DFT results

amorphous-phase InGaZnO4, Zn atom (bonded to 4 O at 1.95 to 2.02 Å), pristine, quenched model 3
functional: HSE06 on r2SCAN geometries
remark: such values missed their lab check; a learned potential made the glass
⁶⁷Zn NQCC (C_Q): -15.6 MHz